Computed values

Q: What does LAK with a full core hole on r²SCAN geometries give for an O atom (neighbours Zn at 1.86 Å (which has 4 O), Zn at 1.91 Å (4 O), In at 2.11 Å (5 O)) in amorphous InGaZnO4 of low density (5.24 g/cm³) (defect-free, quenched sample 3, 1 eV broadening, energy scale calibrated to ZnO's measured peak) (remark: such values missed their lab check; a learned potential made the glass)?
A: The X-ray absorption onset E_onset at the O K edge (0.25 Mb criterion) is 531.47 eV, the normalized first moment of the O K-edge XAS spectrum over 528–548 eV is 538.45 eV, the O K-edge NEXAFS peak position (1st of 3) is 533.7 eV, the O K-edge XAS peak position (peak 2 of 3) is 536.4 eV and the position of the 3rd of 3 oxygen K-edge X-ray absorption peaks is 547.5 eV.